With derived from AMSET without the carriers' screening of phonons (r²SCAN's bands fitted to HSE06's, with spin-orbit coupling), and from the phonons' Boltzmann equation (r²SCAN+rVV10), we obtain for N₃ScY₂ (space group P3̄m1) a peak figure of merit with electrons at 900 K for the lattice scaled from 300 K of 0.335.

Calculations on In₄La₄O₁₁ (space group P1) with derived from AMSET without the carriers' screening of phonons (r²SCAN's bands fitted to HSE06's, with spin-orbit coupling), and from the phonons' Boltzmann equation (r²SCAN) yield a peak figure of merit with electrons at 900 K for the lattice scaled from 300 K of 0.217.

With derived from AMSET without the carriers' screening of phonons (r²SCAN's bands fitted to HSE06's, with spin-orbit coupling), and from the phonons' Boltzmann equation (r²SCAN), we obtain for Ga₄O₁₁Sc₄ (space group P1) a peak figure of merit with electrons at 900 K for the lattice scaled from 300 K of 0.1496.

Calculations on BaLa₂O₄ (space group Fd3̄m) with derived from AMSET without the carriers' screening of phonons (r²SCAN's bands fitted to HSE06's, with spin-orbit coupling), and from the phonons' Boltzmann equation (r²SCAN) yield a peak figure of merit with electrons at 900 K for the lattice scaled from 300 K of 0.1193.

Calculations on CdMg₂Se₃ (space group Cc) with derived from AMSET without the carriers' screening of phonons (r²SCAN's bands fitted to HSE06's, with spin-orbit coupling), and from the phonons' Boltzmann equation (r²SCAN) yield a peak figure of merit with electrons at 900 K for the lattice scaled from 300 K of 0.193.

Calculations on ordered MgSe₀.₅S₀.₅ (space group P4̄m2) with derived from AMSET without the carriers' screening of phonons (r²SCAN's bands fitted to HSE06's, with spin-orbit coupling), and from the phonons' Boltzmann equation (r²SCAN+rVV10) yield a peak figure of merit with electrons at 900 K for the lattice scaled from 300 K of 0.062.

With derived from AMSET without the carriers' screening of phonons (r²SCAN's bands fitted to HSE06's, with spin-orbit coupling), and from the phonons' Boltzmann equation (r²SCAN+rVV10), we obtain for AgInSnSe4 (space group I-4) a peak figure of merit with electrons at 900 K for the lattice scaled from 300 K of 0.66.

With derived from AMSET without the carriers' screening of phonons (r²SCAN's bands fitted to HSE06's, with spin-orbit coupling), and from the phonons' Boltzmann equation (r²SCAN+U), we obtain for MoO₆Sc₂ (space group P4₂/mnm) a peak figure of merit with electrons at 900 K for the lattice scaled from 300 K of 0.0701.

With derived from AMSET without the carriers' screening of phonons (r²SCAN's bands fitted to HSE06's, with spin-orbit coupling), and from the phonons' Boltzmann equation (r²SCAN+U), we obtain for Cu₂O₁₆Sb₄Zn₃ (space group P1) a peak figure of merit with electrons at 900 K for the lattice scaled from 300 K of 0.0232.

Calculations on wolframite-type MgWO4 (space group P2/c) with derived from AMSET without the carriers' screening of phonons (r²SCAN's bands fitted to HSE06's, with spin-orbit coupling), and from the phonons' Boltzmann equation (r²SCAN) yield a peak figure of merit with electrons at 900 K for the lattice scaled from 300 K of 0.057.

With derived from AMSET without the carriers' screening of phonons (r²SCAN's bands fitted to HSE06's, with spin-orbit coupling), and from the phonons' Boltzmann equation (r²SCAN), we obtain for SSe₂Zn₃ (space group Cc) a peak figure of merit with electrons at 900 K for the lattice scaled from 300 K of 0.105.

With derived from AMSET without the carriers' screening of phonons (r²SCAN's bands fitted to HSE06's, with spin-orbit coupling), and from the phonons' Boltzmann equation (r²SCAN+rVV10), we obtain for In₅S₇Tl (space group P2₁/m) a peak figure of merit with electrons at 900 K for the lattice scaled from 300 K of 0.944.

With derived from AMSET without the carriers' screening of phonons (r²SCAN's bands fitted to HSE06's, with spin-orbit coupling), and from the phonons' Boltzmann equation (r²SCAN), we obtain for In₂MoO₆ (space group P4₂/mnm) a peak figure of merit with electrons at 900 K for the lattice scaled from 300 K of 0.075.

With derived from AMSET without the carriers' screening of phonons (r²SCAN's bands fitted to HSE06's, with spin-orbit coupling), and from the phonons' Boltzmann equation (r²SCAN), we obtain for tetragonal LaO₄V (space group I4₁/amd) a peak figure of merit with electrons at 900 K for the lattice scaled from 300 K of 0.0674.

With derived from AMSET without the carriers' screening of phonons (r²SCAN's bands fitted to HSE06's, with spin-orbit coupling), and from the phonons' Boltzmann equation (r²SCAN), we obtain for Mg4ZnSe5 (space group R3m) a peak figure of merit with electrons at 900 K for the lattice scaled from 300 K of 0.066.

Calculations on CdI2-type GeS₂ with derived from AMSET without the carriers' screening of phonons (r²SCAN's bands fitted to HSE06's, with spin-orbit coupling), and from the phonons' Boltzmann equation (r²SCAN+rVV10) yield a peak figure of merit with electrons at 900 K for the lattice scaled from 300 K of 0.627.